Computed values

Compound & Symmetry & Case & Method & Remark & Result \\
\hline
magnesium aluminate spinel & Fd$\bar{3}$m, No. 227 & tungsten atom occupying a magnesium lattice site (WMg) & DD-RSH-CAM & - & zero phonon line (hole capture at charge +1) 5.76 eV; relaxation energy (hole capture at charge +1) 1.85 eV; mean phonon energy (hole capture at charge +1) 67 meV; lower bound on the Huang Rhys factor (hole capture at charge +1) 27.5; classical barrier to nonradiative capture (hole capture at charge +1) 2.07 eV; emission peak if radiative (hole capture at charge +1) 3.91 eV \\
(0001) face of beta-Si$_{3}$N$_{4}$ carrying 6.0 NH$_{2}$ sites and 6.0 NH sites per nm² & - & band of the wag of NH2 bonded to Hf and Si (the lower in wavenumber of 2 such; one mode per cell) at the reacting site before the step N-HfCl2(NH2)* + NH3 → N-HfCl(NH2)2* + HCl (earlier: HfCl4 binds at N-H and loses Cl as HCl, then NH3 replaces the grafted group's Cl with NH2, releasing HCl), computational cell 1.5 nm² in area & PBEsol & not checked against measurements & infrared intensity (per cell, field normal to the surface) 90 km/mol \\
(101) surface of α-cristobalite SiO$_{2}$ with a single-silanol density of 4.9 nm⁻² & - & N atom (in C4H11GaN2; bonded to 2 C and Ga; accepting an H bond from O; one of 2 alike) of the adsorbed product of the step O-Ga(NMe2)2* + H → O-Ga(NMe2)(NMeCH2)* + H2 (earlier: Ga(NMe2)3 monomer binds at O-H and loses NMe2 as HNMe2), adsorption density 0.61 nm⁻² & r²SCAN ΔSCF on r²SCAN+rVV10 geometries & its lab check passed, but had no case like this; the product may have lower forms & core-level N 1s binding energy (from the vacuum level of the adsorbate-free surface, calibrated to one measured line) 404.26 eV \\
near-interface V_Ga at SiO$_{2}$/GaN(1$\bar{1}$00) & - & distance from interface 2 into GaN = 1.5 Å, 4 bonds to N & r²SCAN & one site in one model; a metastable level in HSE06; the defect moves or rebonds away from this site; the same calculation in HSE06 missed its lab check & transition level above valence band of GaN (+3/+2) 0.19 eV; transition level above valence band of GaN (+3/0) 0.12 eV; transition level above valence band of GaN (+2/+1) 0.07 eV \\
the aqueous cleavage of the Si-O bond of SiF-O at a corner of the prism Si6O9, on the edge between its two triangles, whose other corners bear H (a cluster model of SiO2) by OH⁻ & - & 3 further explicit waters, etchant at 1 mol/L, associative path & ωB97M-V/C-PCM//B3LYP-D4 & this method missed its lab check & Gibbs energy of the reactant complex relative to the separated reactants (25 °C) 44.2 kJ/mol; Gibbs energy of the first transition state relative to the separated reactants (Si-O forms and H transfer, 25 °C) 47.5 kJ/mol; Gibbs energy of the intermediate relative to the separated reactants (adduct, 25 °C) -46.7 kJ/mol; Gibbs energy of the second transition state relative to the separated reactants (Si-O breaks, 25 °C) -7.1 kJ/mol; Gibbs energy of the product complex relative to the separated reactants (25 °C) -46.7 kJ/mol \\
w-aluminum nitride & - & nitrogen vacancy adjacent to an yttrium atom occupying an aluminum lattice site (VN–YAl), charge 0, spin 1/2, about Cs symmetry, nucleus: Al with 3 N at 1.86 to 1.93 Å, 2.98 Å from the atom with the most spin, mean of 2 alike & DD-PBE0 on HSE06 geometries & - & net spin on the atom (in its Voronoi cell) 0.083 electrons \\
reaction Ru(cyclo[CH2CHCHCHCHCH])* → Ru* + cyclo[CH2CHCHCHCHCH]* on Ru(0001) precovered with 3.9 CO per nm² & - & slab area 1.02 × 10⁻¹⁴ cm² per cell & r²SCAN+rVV10//rev-vdW-DF2 & the same calculation in rev-vdW-DF2 missed its lab check on clean surfaces' barriers; DFT didn't follow the whole path & activation barrier from the adsorbed reactant 0.85 eV; reverse activation barrier from the separately adsorbed products 1.32 eV \\
monoclinic HfO2 & P21/c & In on Hf's site next to Sn on Hf's site, charge 0, spin 1/2, about C1 symmetry, nucleus: O with 3 Hf at 2.03 to 2.16 Å, 2.77 Å from the atom with the most spin & PBEsol on HSE06 geometries & a lower, rearranged state exists & isotropic ¹⁷O hyperfine coupling a -4.65 MHz; axial ¹⁷O hyperfine coupling b (A∥ = a + 2b) -11.8 MHz; quadrupole coupling eQVzz/h of ¹⁷O -1.24 MHz; net spin on the atom (in its Voronoi cell) 0.075 electrons \\
amorphous ternary oxide containing indium and gallium in a mole ratio of 1 to 1 & - & Ga atom (bonded to 4 O; 3.20 Å from the defect) at an O vacancy holding one H (charge -1; as H on metal; the missing O was bonded to 2 In and 1 Ga; nearest metals Ga at 1.5 Å, In at 1.8 Å, In at 2.3 Å, Ga at 3.0 Å and Ga at 3.3 Å) & HSE06 on r²SCAN geometries & such values missed their lab check; a learned potential made the glass; it may ionize in a larger cell; metals trap two of the electrons, and in HSE06 such forms are almost never as stable as charge +1 & quadrupole coupling C_Q of ⁷¹Ga 24.2 MHz \\
IGZO & P2/m, No. 10 & gallium vacancy adjacent to a hafnium atom occupying an indium lattice site (VGa–HfIn), cation-ordered model, 6-fold O-coordinated In site, mean neighbour distance 2.19 Å, spin moment 1 μB at charge -1 and 0 μB at charge -2 & r²SCAN & such energies were too low in their lab check & vertical emission energy if radiative (electron capture at charge -1) 0.63 eV; vertical photoionization energy (electron release from charge -2) 1.53 eV; vertical emission energy if radiative (hole capture at charge -2) 0.26 eV; vertical photoionization energy (hole release from charge -1) 1.16 eV \\
ferroelectric o-phase (Pca21) ZrO$_{2}$ (001) layer between two grounded Re (0001) contacts & - & film thickness: 8 cation planes, electrodes: hcp Re strained to the film, interfaces: abrupt, single domain, P reference: cubic fluorite & self-consistent HSE06 on r²SCAN+rVV10 geometries & not checked against measurements; the electrode is strained by up to 6.0%; a hybrid is unreliable in the metal & out-of-plane electric field in the film (negative if it opposes the polarization) 5.7 MV/cm \\
wurtzite gallium nitride & - & boron atom occupying a gallium lattice site adjacent to an arsenic atom occupying a nitrogen lattice site (BGa–AsN), charge +2, atom: N with 1 B at 1.55 Å, 1 As at 2.10 Å and 2 Ga at 2.11 to 2.12 Å, 1.6 Å from the defect & r²SCAN & - & Bader charge of N (ground state) -1.67 e; change in the Bader charge of N (from the perfect crystal) -0.06 e \\
the reaction Ti(CH3)Cl3* → Ti(CH3)Cl2* + Cl* on Al-terminated Al3Ti(110) precovered with 17.1 Al per nm² & - & 1.4 nm² cell & harmonic transition-state theory on r²SCAN+rVV10//rev-vdW-DF2 & the same calculation in rev-vdW-DF2 missed its lab check on clean surfaces' barriers; DFT didn't follow the whole path; may be too fast, as any rise to the separated fragments isn't counted & log10 of the forward rate constant in s⁻¹ (200 °C) 10.8; log10 of the forward rate constant in s⁻¹ (300 °C) 10.9; log10 of the forward rate constant in s⁻¹ (400 °C) 11.0; log10 of the reaction probability per collision from the gas (300 °C) -1.5 \\
amorphous Si2N2O with 1.7 NH2, 3.4 OH and 3.4 NH per nm² & - & O atom (in HO2; bonded to O, and to Si of the surface) of the adsorbed product of the step NH2* + H2O2 → OOH* + NH3, coverage 0.85 per nm² & r²SCAN on r²SCAN+rVV10 geometries & one small patch, and a learned potential made the glass; the surface is metastable, as it has a lower form; the product may have lower forms; less sure, as electrons probably drifted into a level that the hole pulls down & Bader charge of O (with the core hole, counting its charge) -0.42 e; adsorbate's gain of Bader electrons with the core hole (which overstates the charge transfer) 0.28 \\
amorphous In-Ga oxide (In:Ga = 3:1) & - & O atom (neighbours Ga at 1.90 Å (which has 4 O), In at 2.08 Å (7 O), In at 2.16 Å (6 O), In at 2.39 Å (6 O)), defect-free, quenched sample 8, 1 eV broadening, energy scale calibrated to ZnO's measured peak & r²SCAN with half a core hole & such values missed their lab check; a learned potential made the glass & onset of the O K-edge absorption (where the cross-section reaches 0.25 Mb) 532.43 eV; centroid of the O K-edge absorption (over 528 to 548 eV) 538.55 eV; peak energy of the O K-edge absorption (1st of 2 peaks) 534.2 eV; peak energy of the O K-edge absorption (2nd of 2 peaks) 537.8 eV \\
gas-phase dissociative ionization e⁻ + ScCl$_{3}$(thf) → ScCl$_{3}$ + THF⁺ + 2 e⁻ & - & thf: tetrahydrofuran & r²SCAN-D4//ωB97X-D3(BJ) & not checked against measurements & thermochemical threshold energy at 0 K 10.56 eV \\
unpassivated TiN(100) surface & - & reaction GaEt3 → GaEt2* + Et* (dissociative adsorption), slab model with a 1.16 nm² lateral cell & r²SCAN+rVV10 & a structure isn't fully relaxed & Bader charge of the reacting Ti atom at the transition state 1.93 e; Bader charge of the reacting Ga atom at the transition state 1.05 e; Bader charge of the reacting C atom at the transition state -0.35 e \\
polar orthorhombic (Pca21) Hf0.5Zr0.5O2 with Ba on 6.25% of the cation sites and compensating vacancies on 3.12% of the O sites & - & clamped to the polar phase's (001) plane at -2% biaxial strain, in its own lowest orientation, one quasi-random Hf15Zr15Ba2O62 cell & r²SCAN & not checked against measurements & shortest edge of the pseudocubic cell 4.950 Å; middle edge of the pseudocubic cell 5.206 Å; longest edge of the pseudocubic cell 5.331 Å \\
pristine Cu(111) & - & band of the bend of CH bonded to two C (mixed with the C-C stretch of CH bonded to two C; the highest in wavenumber of 8 such; 2 modes per cell) at the reacting site after the step aniline → NHPh* + H* (aniline dissociates at a bond to H), computational cell 0.9 nm² in area & r²SCAN+rVV10 & not checked against measurements; the product may have lower forms & infrared intensity (per cell, field normal to the surface) 3.2 km/mol \\
gas-phase oxidative addition of CH$_{4}$ to Ru(CH$_{2}$CHCH$_{2}$)$_{2}$ to form RuH(CH$_{2}$CHCH$_{2}$)$_{2}$(CH$_{3}$) & - & - & PW6B95-D3(BJ)//ωB97X-D3(BJ) & the same calculation in ωB97M-V missed its lab check on activation energies & transition-state enthalpy at 298 K (relative to the separated reactants, singlet path, step 2 of 2) 33.9 kJ/mol \\
the reaction AlCl* → Al* + Cl* on Al/Rh-terminated RhAl(110) precovered with 4.9 AlCl per nm² & - & 1.01 nm² cell & RPBE//rev-vdW-DF2 & the barrier may be too high, as the path starts above the reactants' lowest state; any barrier to entering the layer is left out & energy of the transition state relative to the gas-phase reactant -0.34 eV \\
the reaction CoH(PF3)4* → Co(PF3)4* + H* on Co/Si-terminated CoSi(100) precovered with 5.1 CH3 per nm² & - & 1.56 nm² cell & r²SCAN+rVV10//rev-vdW-DF2 & the same calculation in rev-vdW-DF2 missed its lab check on clean surfaces' barriers; the barrier may be too high, as the path starts above the reactants' lowest state; the slab's lower magnetic state isn't used; the clean surface's value is doubtful & energy of the transition state less that on the clean surface, both relative to the gas 1.00 eV \\
Mn segregated to the coincidence interface between Rh(111) and TiN(001) & - & 1 solute per 1.00 nm², 16:11 surface unit cell match, twist angle 4.3°, TiN strain 2.4% and -0.8% & r²SCAN & this method missed its lab check; an idealized interface, with no sites tried inside the TiN; the host has moments that may be an artifact & Rice-Wang change in the work of separation per solute atom (negative if embrittling) (solute on the TiN fracture surface) 2.87 eV; change in the work of separation per area (solute on the TiN fracture surface) 0.46 J/m² \\
Al3Y & P63/mmc & antisite disorder, long-range order parameter 0.00, where 1 is ordered and 0 random & PBEsol & the lattice partly rebuilt itself on relaxing; a cell changed shape, which a film might not allow & density of states at the Fermi level 0.51 states/(eV atom); energy above the perfect crystal 0.212 eV/atom \\